Calculated properties

Task: estimate the rev-vdW-DF2 result for Si in place of one Ti atom 1.8 Å below the Si-terminated C54-TiSi2(111) surface (axes a < b < c, Si relaxes off the site) (remark: the clean surface is partly reconstructed).
Answer: height of Si relative to the top atomic plane of the clean surface -0.42 Å, off-center displacement of Si 1.57 Å, Si–Si separation to the closest silicon atom 2.41 Å, closest silicon–titanium contact distance 2.64 Å, atoms-in-molecules (AIM) charge of silicon -0.23 e and largest atomic displacement in the host lattice 0.90 Å

Q: What does r2SCAN on r2SCAN+rVV10 geometries give for the reaction Si-OH + H2 → Si-H + H2O of one molecule with one Si-OH bond in amorphous Si$_{36}$O$_{75}$H$_6$ cell representing SiO$_2$ with one OH per six silicon atoms (bond with min. E$_{TS}$ among those tested) (remark: barely checked against measurements; the glass is a bond-switching model; probably about 0.2 eV too low, to judge by coupled cluster on molecules)?
A: The activation energy relative to the molecule's lowest-energy state next to the bond is 2.16 eV.

Task: estimate the r2SCAN+rVV10 result for a C atom (bonded to 2 H, O and C; one of 4 alike) of intact adsorbed Si(OEt)4 on amorphous HfO$_2$ bearing 6.7 OH groups per square nanometer (areal coverage of 0.84 per square nanometer) (remark: one small patch, and a learned potential made the glass; a bond of the surface opens).
Answer: carbon–hydrogen bond length 1.09 Å, carbon–oxygen bond length 1.45 Å, C-C bond distance 1.51 Å and vertical distance above the highest heavy atom of the adsorbate-free surface 0.8 Å

Task: estimate the PBE0-D3(BJ)//ωB97X-D3(BJ) result for the gas-phase dissociative electron attachment e⁻ + AlCl3(thf) → AlCl2(thf)⁻ (as loosely held pieces) + Cl (thf: tetrahydrofuran) (remark: not checked against measurements).
Answer: thermochemical onset at 0 K 3.83 eV

Q: What does PBEsol + Landauer transport give for the bcc W(110) / D022 Al3Ti(112) junction (layers bottom-up, 12:3 surface cells, max. strain 1.1%, close-packed directions parallel) (remark: the same calculation in r2SCAN missed its lab check on sharp joins of pure metals; an idealized interface)?
A: The resistance-area product is 2.10 fΩ m², the mean probability of electron backscattering into the lower W for incidence from that side is 69.7 %, the mean backscattering probability for electrons from the upper Al$_3$Ti is 46.3 % and the ballistic Landauer conductance per unit area is 0.2759 ×10¹⁵ S/m².

Q: What does r2SCAN+rVV10 give for wurtzite GaN with Mg on 8.33% of the cation sites and Si on 8.33% of the cation sites ((0001) film at -2% biaxial strain, one quasi-random Ga40Mg4Si4N48 cell)?
A: The (Z*$_{11}$ + Z*$_{22}$)/2 of N, mean, with axis 3 along c is -2.59 e and the Z*$_{33}$(N), mean, with axis 3 along c is -2.73 e.

Q: What does rev-vdW-DF2 give for Mo(C2H5)Cp2Cl adsorbed on Mo(110) (remark: this method missed its lab check; some starts fell apart, so it may be short-lived)?
A: The ΔE$_{form}$ (ref. Mo(s), CH$_4$(g), HCl(g), H$_2$(g)) is 7.40 eV.

Task: estimate the a collision-limit estimate on ωB97M-V//PBE0-D3(BJ) result for the gas-phase reaction [BH2Et]2 → 2 BH2Et (remark: not checked against measurements).
Answer: log10 of the upper limit to the high-pressure-limit rate constant (s⁻¹) at 200 °C 5.7, log10 of the upper limit to the high-pressure-limit rate constant (s⁻¹) at 300 °C 8.3 and log10 of the upper limit to the high-pressure-limit rate constant (s⁻¹) at 400 °C 10.0